Calculated properties

| Compound | Space group | Case | Method | CBM depth below vacuum [eV] |
|---|---|---|---|---|
| (101) cristobalite-like germanium(IV) selenide surface | #122 | terminated by half a plane of Se, with Se and Ge beneath, from the bulk band edges | r²SCAN+rVV10 | 4.2 |
| monoclinic Ag2TiO3 (silver metatitanate) | #15 | (110) face, terminated by half a plane of Ag, with O beneath, from the bulk band edges | DFT-r2SCAN | 4.0 |